[rVV10] TaWSe2Te2 [P3m1], +1% biaxial strain in the (0001) plane (remark: without LO-TO splitting): highest optical phonon frequency at Γ = 251 1/cm
[DFT (LDA)] MnCo2Ge [Fm-3m, no. 225], biaxially strained by -3% in the (001) plane: net magnetization = 1.23 Bohr magnetons per atom [experimental value: unstrained MnCo2Ge (Fm-3m): saturation moment per atom 1.28 μB]
[hybrid DFT (HSE06)] MgZrIrIn [F-43m, no. 216], biaxially strained by +3% in the (001) plane: calculated bandgap energy = 1.03 eV
[LAK] Cu3Ni [P63/mmc, no. 194], with the lattice vectors of Cu3Al: D(E) averaged from about 0.2 eV below to about 0.2 eV above E_F = 0.474 states/eV per atom